DFT results

According to PET-OMat-S+D3(BJ) (machine-learned potential), 3R-MoSSe (R3m) has a lowest optical phonon at the zone centre (negative if imaginary) of 205.7 cm⁻¹. According to DFT (r2SCAN), Ca2RhPt3 (R-3m) (+2.25% shear strain between [1-100] and [0001]) has a lowest optical phonon at the zone centre (negative if imaginary) of 79.20 cm⁻¹. According to DFT (PBEsol), HgSnS2 (P-3m1) has a lowest optical phonon at the zone centre (negative if imaginary) of 14.09 cm⁻¹. At the DFT (PBEsol) level, Cd3Mg3Se5Te (P3m1) (-2.4% uniaxial strain along [0001]) shows a lowest optical phonon at the zone centre (negative if imaginary) of 20.94 cm⁻¹. According to EAM (force field), Ni4Ti (I4/m) has a lowest optical phonon at the zone centre (negative if imaginary) of 176.8 cm⁻¹. According to DFT (r2SCAN), Al4InSbAs4 (Imm2) (+0.5% biaxial strain in the (001) plane) has a lowest optical phonon at the zone centre (negative if imaginary) of 54.96 cm⁻¹, a mean electronic relative permittivity of 9.372 and a long-wavelength refractive index (mean over directions) of 3.061. According to PET-OMat-S (machine-learned potential), Pd4Se (P-42_1c) (-1% biaxial strain in the (001) plane) has a lowest optical phonon at the zone centre (negative if imaginary) of 64.66 cm⁻¹. According to DFT (r2SCAN), MgSiPAs (I212121) has a lowest optical phonon at the zone centre (negative if imaginary) of 103.7 cm⁻¹, a mean lattice thermal conductivity at 300 K of 17.62 W/(m K) and a mean lattice thermal conductivity at 300 K with a single isotope of each element of 17.88 W/(m K). At the rigid-ion Morse (force field) level, ZnCa2O3 (Immm) shows a lowest optical phonon at the zone centre (negative if imaginary) of -99.44 cm⁻¹. At the DFT (r2SCAN) level, AlAsO4 (P3_121) (-0.75% biaxial strain in the (0001) plane) shows a lowest optical phonon at the zone centre (negative if imaginary) of 49.11 cm⁻¹. At the DFT (PBEsol) level, Cd5S4Se (Cm) (+4.5% uniaxial strain along [010]) shows a lowest optical phonon at the zone centre (negative if imaginary) of 42.89 cm⁻¹. According to MACE-MPA-0 (machine-learned potential), CoNbTi4 (P4/mmm) (+2.25% shear strain between [001] and [100]) (remark: doubtful: it relaxed to a cell whose proportions differ from the given one's by over 8%) has a lowest optical phonon at the zone centre (negative if imaginary) of 65.55 cm⁻¹. According to DFT-LDA, GaAuNi2 (P4/mmm) has a lowest optical phonon at the zone centre (negative if imaginary) of 103.0 cm⁻¹. At the HISS level, AgZn5Si (P4/mmm) shows a lowest optical phonon at the zone centre (negative if imaginary) of 80.55 cm⁻¹. According to DFT (r2SCAN), hexagonal CrSi2 (+3% uniaxial strain along [11-20]) has a lowest optical phonon at the zone centre (negative if imaginary) of 204.5 cm⁻¹. According to LDA+U, SrPbF6 (R-3m) (on the lattice of SrGeF6) has a lowest optical phonon at the zone centre (negative if imaginary) of -179.2 cm⁻¹. According to LC-ωPBE, MnCaSi2O6 (R-3) has a lowest optical phonon at the zone centre (negative if imaginary) of 138.4 cm⁻¹. According to MACE-MPA-0 (machine-learned potential), Cd3S2Se (Immm) has a lowest optical phonon at the zone centre (negative if imaginary) of 53.44 cm⁻¹. According to MACE-MPA-0 (machine-learned potential), Cd3As2O8 (P-1) has a lowest optical phonon at the zone centre (negative if imaginary) of -47.89 cm⁻¹. According to DFT (r2SCAN), Sn2AsI (R-3m) (on the lattice of Pb2AsI) has a lowest optical phonon at the zone centre (negative if imaginary) of -38.71 cm⁻¹. At the DFT (PBEsol) level, ordered Hf0.5Ti0.5Ge (P2/m) shows a lowest optical phonon at the zone centre (negative if imaginary) of 66.50 cm⁻¹. At the DFT-LDA level, ordered Ta0.5Nb0.5As (Imm2) shows a lowest optical phonon at the zone centre (negative if imaginary) of 136.3 cm⁻¹. According to hybrid DFT (HSE06), Pt2Zr (Immm) has a lowest optical phonon at the zone centre (negative if imaginary) of 86.71 cm⁻¹. According to PET-MAD-S 1.6 (machine-learned potential), Nb5Ti (C2/m) has a lowest optical phonon at the zone centre (negative if imaginary) of 110.7 cm⁻¹.